tetragonal SnAg2BeSe4(100) (I-4, tetragonal), 8.8-Å-thick slab / HSE06 / ionization potential: 5.43 eV
wolframite-type gallium orthoniobate(001), 9.9-Å-thick slab / TM / ionization potential: 6.92 eV
orthorhombic CdBaS2(001) (Pnma, orthorhombic), 6.9-Å-thick slab / PBEsol / ionization potential: 6.01 eV
tetragonal AlFeO4(110) (I41md, tetragonal), 8.7-Å-thick slab / PBEsol (remark: not the ground state) / ionization potential: 7.44 eV